Calculated properties

- potassium metatantalate (space group Pm-3m, cubic), cubic perovskite lattice, sheared along [110] on the (001) plane, other strains unconstrained: r²SCAN (remark: past the first instability in r2SCAN) length of the most stretched K–O bond at 28% shear strain 3.141 angstrom, length of the most stretched K–O bond at 31.5% shear strain 3.190 angstrom, length of the most stretched K–O bond at 35% shear strain 3.241 angstrom, length of the most stretched K–O bond at 38.5% shear strain 3.300 angstrom, length of the most stretched K–O bond at 42% shear strain 3.364 angstrom, length of the most stretched K–O bond at 45.5% shear strain 3.434 angstrom